compound  case  functional  remark  result
α-cristobalite SiO2(101) with 4.9 single silanols per nm²  band of the Hf-O stretch of O bonded to Hf and Si (mixed with the Hf-O stretch of OH bonded to Hf; one mode per cell) at the reacting site after the step Hf-O-H* + SiH(NMe2)3 → Hf-O-SiH(NMe2)2* + HNMe2 (earlier: HfCl4 binds at O-H and loses Cl as HCl, then H2O replaces the grafted group's Cl with OH, releasing HCl (three times)), 1.6 nm² cell  r²SCAN+rVV10  such values missed their lab check in r2SCAN+rVV10; the product may have lower forms; less sure, as it couples to atoms that were held  harmonic wavenumber 562 cm-1; harmonic wavenumber with D in place of H 539 cm-1
bare silicon (001) surface with a 2×1 reconstruction  band of the symmetric stretch of H bonded to Ge and Si (one mode per cell) at the reacting site after the step Ge2H6(g) → Ge2H5* + H* (at the two atoms of one dimer (bare Si and bare Ge)), 2.4 nm² cell  r²SCAN+rVV10  the product may have lower forms  harmonic wavenumber 926 cm-1; harmonic wavenumber with D in place of H 659 cm-1
hydroxylated h-La₂O₃(0001) slab carrying 10.0 OH groups per nm²  band of the bend of OH bonded to three La (mixed with the bend of OH bonded to two La; the 2nd highest in wavenumber of 4 such; one mode per cell) at the reacting site before the step O-H* + HfCl4 → O-HfCl3* + HCl, 1.2 nm² cell  r²SCAN+rVV10  such values missed their lab check in r2SCAN+rVV10; one of several forms of this termination  harmonic wavenumber 668 cm-1; harmonic wavenumber with D in place of H 488 cm-1
H-terminated Si₀.₅Ge₀.₅(100)-(2×1) (one H per dimer atom)  band of the antisymmetric C-H stretch of CH3 bonded to N (the lower in wavenumber of 2 such; 5 modes per cell) at the reacting site after the step Si-H* + Hf(NEtMe)4 → Si-Hf(NEtMe)3* + HNEtMe, 1.2 nm² cell  r²SCAN+rVV10  one random arrangement of the alloy; the product may have lower forms  harmonic wavenumber (intensity-weighted mean) 2987 cm-1; anharmonic wavenumber (Morse estimate) 2852 cm-1; harmonic wavenumber with D in place of H 2209 cm-1
(0001) face of beta-Si₃N₄ carrying 6.0 NH₂ sites and 6.0 NH sites per nm²  band of the bend of CH bonded to two C (mixed with the C-C stretch of CH bonded to two C; the 4th highest in wavenumber of 9 such; one mode per cell) at the reacting site after the step N-H* + SiPh(OMe)3 → N-SiPh(OMe)2* + MeOH, 1.5 nm² cell  r²SCAN+rVV10  such values missed their lab check in r2SCAN+rVV10; the product may have lower forms  harmonic wavenumber 1095 cm-1
bare (110)-oriented Mo  band of the antisymmetric C-H stretch of CH3 bonded to In and Mo (one mode per cell) at the reacting site after the step InMe3 → InMe2* + Me*, 1.1 nm² cell  PBEsol  such values missed their lab check in r2SCAN+rVV10; the product may have lower forms  harmonic wavenumber 3035 cm-1
wurtzite GaN  B_Ga-Nᵢ complex, charge +1, Cs symmetry, local vibrational mode: the 2nd highest of 8  PBEsol at r²SCAN's lattice  -  harmonic wavenumber 798 cm-1
a-InGaZnO₄ surface at a coverage of 6.9 OH/nm²  band of the W-F stretch of F bonded to W (the 2nd highest in wavenumber of 3 such; one mode per cell) at the reacting site before the step O-WF5* + H2O → O-WF4(OH)* + HF (earlier: WF6 binds at O-H and loses F as HF), 1.2 nm² cell  r²SCAN+rVV10  such values missed their lab check in r2SCAN+rVV10; one small patch, and a learned potential made the glass  harmonic wavenumber 622 cm-1; harmonic wavenumber with D in place of H 620 cm-1
bare (110)-oriented W  band of the scissor of CH2 bonded to C and Ru (mixed with the C-C stretch of CH2 bonded to C and Ru; 2 modes per cell) at the reacting site after the step Ru(dmbd)(CO)3 → Ru(dmbd)(CO)2* + CO* (dmbd = 2,3-dimethylbutadiene), 1.1 nm² cell  r²SCAN+rVV10  such values missed their lab check in r2SCAN+rVV10; the product may have lower forms  harmonic wavenumber (intensity-weighted mean) 1507 cm-1
hydroxylated monoclinic HfO₂(1̄11) slab carrying 2.3 bridging and 2.3 terminal OH groups per square nanometer  band of the bend of OH bonded to two Hf (the 2nd highest in wavenumber of 5 such; one mode per cell) at the reacting site after the step O-H* + TiCl4 → O-TiCl3* + HCl, 1.3 nm² cell  r²SCAN+rVV10  such values missed their lab check in r2SCAN+rVV10; the product may have lower forms  harmonic wavenumber 1040 cm-1; harmonic wavenumber with D in place of H 759 cm-1
bare (111)-oriented Ir  band of the bend of CH bonded to two C and Ru (mixed with the C-C stretch of CH bonded to two C and Ru; the 4th highest in wavenumber of 6 such; 2 modes per cell) at the reacting site after the step RuCp2 → Ru(C5H5)* + C5H5*, 1.0 nm² cell  rev-vdW-DF2  such values missed their lab check in r2SCAN+rVV10; the product may have lower forms  harmonic wavenumber (intensity-weighted mean) 992 cm-1
bare Ru(0001)  band of the symmetric C-H stretch of CH2 bonded to C and Zn (one mode per cell) at the reacting site after the step ZnEt2 → ZnEt* + Et*, 1.0 nm² cell  PBEsol  such values missed their lab check in r2SCAN+rVV10; the product may have lower forms  harmonic wavenumber 2946 cm-1
4H-SiC  S_C-Nᵢ complex, 4H polytype, charge +1, C1 symmetry, local vibrational mode: the 2nd highest of 2 found about its light atoms  r2SCAN  may lie within the host's longitudinal optical band  harmonic wavenumber 984 cm-1; harmonic wavenumber (¹⁵N in place of ¹⁴N at the defect's N) 976 cm-1; harmonic wavenumber (¹³C in place of ¹²C at a C 1.43 Å from the defect's N) 976 cm-1
sapphire (Al₂O₃)  N_O-V_Al complex, charge -3, C1 symmetry, local vibrational mode: the only one  r2SCAN  its lab check passed, but had no case like this; may lie within the host's longitudinal optical band  harmonic wavenumber 926 cm-1; harmonic wavenumber (¹⁵N in place of ¹⁴N at the defect's N) 905 cm-1